DFT results

crystal; symmetry; system; method; E_vac − E_CBM [eV]; experiment
Ta2O5; Cmmm; (010) surface, 13.0 Å film; RPBE; 4.44; Ta2O5 (phase not stated): electron affinity = 3.3 eV
hexagonal Na3Bi; P63/mmc; (0001) surface, 19.2 Å film; HSEsol; 2.78; -
CuTe2Br; P21/c, monoclinic; (010) slab, 7.2 Å film; DFT (PBE); 5.19; -
ordered Sc0.5In0.5N; P4/mmm, tetragonal; (110) slab, 11.4 Å film; hybrid DFT (HSE06); 3.26; -